DFT results

When an O atom (bonded to 3 In; 2.10 Å from the defect) at an O vacancy (charge +2; the missing O was bonded to 3 In and 1 Zn; nearest metals In at 2.4 Å, In at 2.4 Å, In at 2.4 Å, Zn at 2.9 Å and In at 3.2 Å) in amorphous In-Ga-Zn oxide (In:Ga:Zn = 3:1:2) is calculated with HSE06 on r2SCAN geometries (remark: such values missed their lab check; a learned potential made the glass), the ¹⁷O quadrupolar coupling constant C_Q is 4.63 MHz.

When an O atom (bonded to 1 Ga and 2 Zn at 1.79 to 1.96 Å) in a-In–Ga–Zn–O with cation ratio In:Ga:Zn = 1:1:4 (no defects, quench #3) is calculated with r²SCAN (remark: such values missed their lab check; a learned potential made the glass), the ¹⁷O quadrupolar coupling constant C_Q is 4.30 MHz and the EFG tensor asymmetry is 0.56.

When an O atom (bonded to 3 Ga at 1.83 to 2.08 Å) in amorphous GaZnO_x (Ga/Zn = 1/2) (no defects, quench #1) is calculated with LAK on r2SCAN geometries (remark: such values missed their lab check; a learned potential made the glass), the ¹⁷O quadrupolar coupling constant C_Q is 4.94 MHz.

When an O atom (bonded to 2 Ga and 1 Zn at 1.83 to 1.90 Å) in a-InGaZnO4 obtained at a quenching rate of 3 K ps⁻¹ (no defects, quench #5) is calculated with HSE06 on r2SCAN geometries (remark: such values missed their lab check; a learned potential made the glass), the ¹⁷O quadrupolar coupling constant C_Q is 5.13 MHz.

When an O atom (bonded to 2 In and 2 Ga at 1.88 to 2.24 Å) in a-In–Ga–Zn–O with cation ratio In:Ga:Zn = 3:2:1 (no defects, quench #2) is calculated with LAK on r2SCAN geometries (remark: such values missed their lab check; a learned potential made the glass; the sign means little, as η is near 1), the ¹⁷O quadrupolar coupling constant C_Q is 2.74 MHz.

When an O atom (bonded to 1 In and 3 Zn; 2.91 Å from the defect) at an O vacancy holding one H (charge -1; as H on metal; the missing O was bonded to 3 In and 1 Zn; nearest metals In at 1.7 Å, Zn at 2.0 Å, Zn at 2.2 Å, Zn at 2.7 Å and Zn at 3.0 Å) in amorphous In-Zn oxide (In:Zn = 1:3) is calculated with HSE06 on r2SCAN geometries (remark: such values missed their lab check; a learned potential made the glass; it may ionize in a larger cell; metals trap two of the electrons, and in HSE06 such forms are almost never as stable as charge +1; the sign means little, as η is near 1), the ¹⁷O quadrupolar coupling constant C_Q is -2.52 MHz.

When an O atom (bonded to 3 Ga and 1 Zn; 3.50 Å from the defect) at interstitial H (charge -1; as H on metal; nearest metals In at 1.8 Å, Ga at 2.7 Å, Ga at 2.7 Å, Zn at 2.8 Å and Zn at 2.9 Å) in a-In–Ga–Zn–O with cation ratio In:Ga:Zn = 1:3:2 is calculated with HSE06 on r2SCAN geometries (remark: such values missed their lab check; a learned potential made the glass; usually not the lowest form at this charge), the ¹⁷O quadrupolar coupling constant C_Q is -2.57 MHz.

When an O atom (bonded to 3 In and 1 Ga; 3.65 Å from the defect) at interstitial H (charge +1; as a hydroxyl; nearest metals In at 2.7 Å, In at 2.7 Å, In at 2.8 Å, In at 3.2 Å and Ga at 3.4 Å) in a-In–Ga–Zn–O with cation ratio In:Ga:Zn = 2:1:1 is calculated with LAK on r2SCAN geometries (remark: such values missed their lab check; a learned potential made the glass), the ¹⁷O quadrupolar coupling constant C_Q is 1.93 MHz.